Calculated properties

CuAuSn₈ [C222] by SevenNet-l3i5 (machine-learned potential) (remark: without LO-TO splitting) -> ω_max(Γ) 132 cm⁻¹
SnO [Pca2₁] by MACE-MPA-0 (machine-learned potential) (remark: doubtful: it includes the strain energy of another functional's geometry) -> ΔEf -1.38 eV atom⁻¹ [lab value: SnO (tetragonal, P4/nmm): formation enthalpy -286 kJ/mol]
SC16 GaAs, biaxially strained by +2.25% in the (111) plane by BEEF-vdW -> E(ε) − E(0) 7.506 meV atom⁻¹, half-trace of the in-plane stress tensor (compression negative) 2.430 GPa
BaTiN2 [P4/nmm] by PET-OMAD-S (machine-learned potential) -> compression modulus 107 GPa
D022 VNi₃ by optPBE-vdW -> ΔEf -0.25 eV atom⁻¹
B2 MgSc [Pm3̄m] by LDA -> DOS near EF (about ±0.4 eV) 1.122 states/eV per atom
CuAl₂AsSe₂ [I4̄m2] by PBEsol -> V/N 21.9 Å³ per atom
InTiAl₂Sb₄ [I4̄] by PBEsol -> spin polarization ratio near the Fermi energy 90.83 %, maximum atom-resolved spin moment 0.816 μB